Computed values

Compound; Space group; System; Theory; Remark; Result
Ru; Fm-3m; Ti_Ru at the (111) intrinsic stacking fault; PBEsol on rescaled r2SCAN geometries (VASP); not checked against measurements; "segregation energy at the site closest to the fault plane (negative = bound) 0.135 eV; segregation energy at the lowest-energy site near the fault (negative = bound) -0.066 eV"
tetragonal (P42/nmc) ZrO2 with Ba on 3.12% of the cation sites and compensating vacancies on 1.56% of the O sites; -; clamped to the polar phase's (111) plane at -1% biaxial strain, in its own lowest orientation, one quasi-random Zr31BaO63 cell; r2SCAN+rVV10; -; "average effective coordination number of Ba 7.4; average bond length of Ba 2.582 Å; average effective coordination number of Zr 6.5; average bond length of Zr 2.148 Å; average effective coordination number of O 3.3; average bond length of O 2.151 Å"
Ir(111)-(2×2) with 0.25 ML of O in fcc sites; -; "C atom (in CF; bonded to F, and to O and Ir of the surface) of reacted CF2 (split into CF (on Ir and O) and F (on Ir)), surface coverage 0.98 nm⁻²"; PBEsol ΔSCF on r2SCAN+rVV10 geometries; "not checked against measurements; other products may be lower"; C 1s chemical shift from carbon bonded to 2 F in the free CF2 molecule, vacuum-referenced by adding the adsorbate-free surface's work function -5.15 eV
5-atom Cu cluster adsorbed on Si(111) whose top Si atoms each carry one CH3; -; lowest-energy structure found, unreacted with the surface; rev-vdW-DF2; "the same calculation in r2SCAN+rVV10 missed its lab check; an atom lies within the surface; may include a change of the surface itself; includes the cost of raising sunken adatoms to the surface"; "binding energy per atom relative to isolated adatoms (positive = bound) 0.08 eV; E_detach (one atom to an isolated adatom) 0.38 eV"
gaseous NiCl2(OH2); -; name: aquadichloronickel; ωB97M-V//ωB97X-D3(BJ); -; ΔE for relaxation of the anion from the neutral geometry to a weakly bound fragment complex -0.45 eV
wurtzite AlN; P63mc; N on Al's site, charge -1, spin 1/2, about Cs symmetry, nucleus: Al with 4 N at 1.87 to 2.06 Å, 3.12 Å from the atom with the most spin, mean of 2 alike; HSE06 hybrid DFT; the isotropic part lacks core polarization; "²⁷Al principal hyperfine constant Aii (smallest in magnitude) 24.5 MHz; intermediate-magnitude principal value of the ²⁷Al hyperfine tensor 24.9 MHz; principal ²⁷Al hyperfine coupling of largest magnitude 32.4 MHz"
PtLi2Sb; F-43m; crystal structure from r2SCAN; LAK + Boltzmann transport with a constant relaxation time; the same calculation in r2SCAN missed its lab check on Hall coefficients for a constant mean free path; normal Hall coefficient at 295 K (low field, negative for n-type conduction) 2.32 ×10⁻¹⁰ m³/C
a-HfO2 with 6.7 F/nm²; -; reaction Hf(NMe2)* + F* + Ga(NMe2)3(g) → Hf(NMe2)2* + GaF(NMe2)2(g) at a top Hf atom (originally bonded to 5 F and 1 O), cell area 1.19 nm²; r2SCAN+rVV10; "not checked against measurements; one patch of a glass that a learned potential made; the surface is metastable, as it has a lower form"; energy change on ligand uptake 0.06 eV
Ni; Fm-3m; gold as a solute on the (111) face, unreconstructed stepped (332) surface, 11.3 Å wide terraces, close-packed B steps with triangular microfacets, one first-layer Ni at the terrace center replaced by Au every 7.3 Å parallel to the step; DFT (PBEsol); -; "z − z(unrelaxed terrace) 0.32 Å; minimum Au-Ni distance 2.52 Å"
one Ar atom on free-standing monolayer 1H-WS2 with two S vacancies, one in each face and as close as they can be; -; in its physisorption well; r2SCAN+rVV10; -; total spin magnetic moment 0.00 Bohr magnetons
planar-constrained hexagonal h-Al0.67Sc0.33N with 8.33% of the cations replaced by La; -; lattice-matched in plane to wurtzite (0001), biaxially strained by +1%, one SQS supercell (Al28Sc16La4N48); r2SCAN+rVV10; -; "mean net Bader charge of Al 2.50 e; mean net Bader charge of Sc 1.86 e; mean net Bader charge of La 1.74 e; mean net Bader charge of N -2.22 e"
reaction cyclo[C(CCH2)CHCHCHCH]* → cyclo[C(C)CHCHCHCH]* + CH2* on Ni-terminated δ-Ni2Si(100) (axes b < a < c); -; -; rev-vdW-DF2; -; "dTS(C–C) of the breaking bond 2.07 Å; ν_imag of the transition state (magnitude, slab frozen) 308 cm^-1; total net Bader charge of the adsorbed species in the TS geometry -1.33 e; ZPE(TS) − ZPE(reactant state) -0.05 eV"
formation of solid WSi2 from W(C6H6)2(g), 2 SiHCl3(g) and 2 H2(g) with release of 2 C6H6(g) and 6 HCl(g); -; -; RPBE//rev-vdW-DF2; this method missed its lab check, putting depositions too far uphill; "electronic contribution to the reaction energy 0.45 eV; reaction free energy at 200 °C with each gas at 1 bar -1.58 eV; reaction free energy at 300 °C with each gas at 1 bar -2.00 eV; reaction free energy at 400 °C with each gas at 1 bar -2.42 eV"
gas-phase dissociative ionization e⁻ + CH2=C=O → CHCO + H⁺ + 2 e⁻; -; parent molecule: ketene; PBE0-D3(BJ)//ωB97X-D3(BJ); -; thermodynamic threshold (T = 0 K) 18.03 eV
F-precovered Mo(110) (10.7 F per nm²) with adsorbed CH3CH2O; -; A = 1.12 nm²; optB88-vdW//rev-vdW-DF2; "the same calculation in rev-vdW-DF2 missed its lab check on clean surfaces; the layer has a lower arrangement that the search missed"; "formation energy taking CH4(g), H2O(g) and H2(g) as reference states -0.25 eV; ΔE_ads relative to the clean surface (positive = weaker adsorption) 0.02 eV"
a-Si4O5N2; -; one HCl molecule, at one supercell's bottleneck, ringed by 7 Si, 3 N and 4 O atoms and centred 2.14 Å from the nearest atom of the empty host, with a closest H–O contact of 1.55 Å; r2SCAN+rVV10; "not checked against measurements; a learned potential made the glass; for the intact gas, which may also react with the glass; a lower path may be missing; the top is approximate, as no saddle converged"; "ETS − E_gas for permeation (TS: highest point of the easiest path through the glass, gas: free-gas reference state) 2.73 eV; Ea for diffusion (highest transition state on the easiest route through the glass vs. the most stable site) 2.94 eV; zero-point contribution to the permeation barrier 0.08 eV"